gaseous FeF2(CO)3, name: tricarbonyldifluoroiron; G0W0@ωB97X-D3(BJ)//ωB97X-D3(BJ) (remark: not checked against measurements); negative of the energy of occupied level 1 relative to vacuum, counted from the highest, degenerate levels grouped: 8.5 eV; negative of the energy of occupied level 2 relative to vacuum, counted from the highest, degenerate levels grouped: 10.0 eV; negative of the energy of occupied level 3 relative to vacuum, counted from the highest, degenerate levels grouped: 11.4 eV; negative of the energy of occupied level 4 relative to vacuum, counted from the highest, degenerate levels grouped: 11.4 eV; negative of the energy of occupied level 5 relative to vacuum, counted from the highest, degenerate levels grouped: 11.9 eV; negative of the energy of occupied level 6 relative to vacuum, counted from the highest, degenerate levels grouped: 12.2 eV